Crystal & Case & Theory & Remark & Result \\
\hline
non-crystalline HfO2 layer over a non-crystalline InGa3Zn2O8 underlayer & In atom (bonded to 4 O at 2.02 to 2.15 Å; 2.9 Å from the defect's centre; 2.5 Å into the amorphous InGa3Zn2O8 from the interface) at an O vacancy with added N (charge +4; spin moment 1 μB; at the interface) in a stack & PBEsol ΔSCF on HSE06 geometries & atoms' shifts narrowly missed their lab check; one small model of the interface; the mean of any spin-split line; includes a wider rearrangement of the stack; atoms move off their sites & ΔEB(In 3d) relative to the same atom in the defect-free system 0.66 eV \\
OH-functionalized amorphous SiO2 (4.1 groups/nm²) & reaction O-H* + O-Si(OH)3* → (O)2Si(OH)2* + H2O (condensation; following O-H* + SiCl4 → O-SiCl3* + HCl and then O-SiCl3* + H2O → O-SiCl2(OH)* + HCl and then O-SiCl2(OH)* + H2O → O-SiCl(OH)2* + HCl and then O-SiCl(OH)2* + H2O → O-Si(OH)3* + HCl; the grafted Si is bonded to one O of the surface), simulation box cross-sectional area: 1.45 nm2 & r2SCAN+rVV10 & one patch of a glass that a learned potential made & pre-reaction HOMO level of the slab relative to E_vac -7.86 eV; E_LUMO of the slab vs. vacuum (before the step) -1.47 eV; slab HOMO energy vs. vacuum after reaction (any gas-phase product removed) -8.15 eV; slab ε_LUMO referenced to the vacuum level (after the step, any evolved gas removed) -1.94 eV \\